DFT results

When 6-atom Ta cluster on the TiN(111) surface terminated with a monolayer of O substituting for the next N layer (unreacted with the surface) is calculated with PBEsol (remark: the same calculation in r2SCAN+rVV10 missed its lab check; a larger cell may hold a lower, longer shape; rests on an intact structure that is metastable against reacting with the surface; an idealized termination), the energy of the heaped or upright form less the flat-lying form is -2.61 eV.